First-principles data

Ti2HfN (space group Cmmm, no. 65); PBEsol (remark: without LO-TO splitting); highest zone-center phonon: 664 cm⁻¹
ordered Sr0.5Ca0.5O (space group I4_1/amd, no. 141), uniaxial strain ∥ [110]: +3%, transverse dimensions constant; HSEsol; calculated band gap: 4.86 eV
BiRhZr (space group F-43m, no. 216), (001) plane strained biaxially by -1%; r2SCAN; density: 10.30 g/cm³; mean distance to the nearest neighbour: 2.764 Å; shortest distance from Rh to its first shell of neighbours: 2.764 Å; longest distance from Rh to its first shell of neighbours: 2.764 Å; strain normal to the (001) plane: 0.916 %
MgO2 (space group Pa-3, no. 205), -3% uniaxial strain parallel to [001]; WC; volume: 9.5 Å³ per atom